| crystal | symmetry | method | remark | enthalpy of mixing ΔH$_{mix}$ from the Cmc21 end members Ag$_{2}$SiTe$_{3}$ and Ag$_{2}$GeTe$_{3}$ [meV/atom] |
|---|---|---|---|---|
| monoclinic ordered Ag$_{2}$Si$_{0.5}$Ge$_{0.5}$Te$_{3}$ | Cm, no. 8 | DFT (LDA) | doubtful: it includes the strain energy of another functional's geometry | -0.121 |